formula, symmetry, system, theory, remark, result
Ti4BN2, "Cmcm, #63", "selenium atom occupying a boron lattice site (Se(B)), 1 in 6", r2SCAN, -, N(E) within ~0.4 eV of E_F 0.413 states/eV per atom
Ta2Hf3S5Se5, "P3m1, #156", "iodine atom occupying a sulfur lattice site (I(S)) (site 1 of 5), 1 in 15", LDA, -, N(E) within ~0.4 eV of E_F 0.340 states/eV per atom
AlGa4CuO8, "F-43m, #216", "neutral hydrogen in an interstitial position (H(i)), 28-atom cell", PBEsol, "doubtful: a missing or small moment may come from starting with too little spin, or none", N(E) within ~0.4 eV of E_F 0.214 states/eV per atom
LaFe4Al8, C2/m, "Zn substituting for Al (10-fold site), 1 in 16", r2SCAN, -, N(E) within ~0.4 eV of E_F 0.494 states/eV per atom; degree of spin polarisation around E_F -42.24 %; total magnetic moment per cell 14.74 Bohr magnetons; largest atomic spin magnetic moment 2.110 Bohr magnetons
AlSr3O, "Pm-3m, #221", -, OFR2, -, N(E) within ~0.4 eV of E_F 0.690 states/eV per atom
Sr3IrN3, P63/m, "neutral Ir interstitial, 28-atom cell", r2SCAN, -, N(E) within ~0.4 eV of E_F 0.551 states/eV per atom
ZrMoGe, Pnma, -, r2SCAN, -, N(E) within ~0.4 eV of E_F 0.441 states/eV per atom
Pt2GeSi, "Pmc2_1, #26", -, r2SCAN, -, N(E) within ~0.4 eV of E_F 0.245 states/eV per atom
AlZr3C2 MAX phase, -, "antimony atom occupying a zirconium lattice site (Sb(Zr)) (6-fold site), 1 in 18", MS0, -, N(E) within ~0.4 eV of E_F 0.323 states/eV per atom
BiCa2Sb2, "C2/m, #12", -, PBEsol, -, N(E) within ~0.4 eV of E_F 0.427 states/eV per atom
Ga2RhSc3, "P4/mmm, #123", "neutral scandium-on-gallium antisite defect (Sc(Ga)), 24-atom cell", PBEsol, -, N(E) within ~0.4 eV of E_F 0.748 states/eV per atom
ZnCuScMg, "F-43m, #216", "neutral zinc-on-copper antisite defect (Zn(Cu)), 32-atom cell", HSE06, -, N(E) within ~0.4 eV of E_F 0.378 states/eV per atom
CaCuO2, P4/mmm, -, PBEsol, -, N(E) within ~0.4 eV of E_F 0.187 states/eV per atom
WPO5, "C2/c, #15", "chlorine atom occupying an oxygen lattice site (Cl(O)) (site 2 of 3), 1 in 20", r2SCAN, -, N(E) within ~0.4 eV of E_F 0.421 states/eV per atom
SrAg8Ga4, C2/m, "neutral Ag vacancy (10-fold site), 26-atom cell", PBEsol, -, N(E) within ~0.4 eV of E_F 0.325 states/eV per atom
GaAuBa, "P2_13, #198", "neutral barium monovacancy (V(Ba)), 24-atom cell", optB88-vdW, -, N(E) within ~0.4 eV of E_F 0.502 states/eV per atom
1T-HfTe2, P-3m1, -, LDA, -, N(E) within ~0.4 eV of E_F 0.281 states/eV per atom
YSc2Ti3Pt3, Amm2, -, HSE06, -, N(E) within ~0.4 eV of E_F 0.529 states/eV per atom
MgTi5, P-6m2, "neutral Ti-on-Mg antisite, 24-atom cell", r2SCAN, -, N(E) within ~0.4 eV of E_F 1.057 states/eV per atom
Cd4Ni16LuY3, "P-43m, #215", -, BEEF-vdW, -, N(E) within ~0.4 eV of E_F 0.933 states/eV per atom; enthalpy of mixing ΔH_mix from the F-43m end members YNi4Cd and LuNi4Cd 0.206 meV per atom
NbTaTi, "P3m1, #156", "neutral tantalum monovacancy (V(Ta)), 27-atom cell", HSE06, -, N(E) within ~0.4 eV of E_F 1.042 states/eV per atom
Ni7Mo, "Fm-3m, #225", "neutral molybdenum-on-nickel antisite defect (Mo(Ni)) (next to 12 Ni), 32-atom cell", r2SCAN+rVV10, -, N(E) within ~0.4 eV of E_F 1.058 states/eV per atom; degree of spin polarisation around E_F -11.66 %; largest atomic spin magnetic moment 0.757 Bohr magnetons
CuRu4Ta3, "Pmmm, #47", "neutral ruthenium monovacancy (V(Ru)) (next to 6 Ru and 8 Ta), 32-atom cell", BEEF-vdW, -, N(E) within ~0.4 eV of E_F 0.440 states/eV per atom
GaPt6Hf, "P4/mmm, #123", "neutral gallium-on-platinum antisite defect (Ga(Pt)) (next to 4 Hf and 8 Pt), 32-atom cell", rMS-RPBEl, -, N(E) within ~0.4 eV of E_F 0.308 states/eV per atom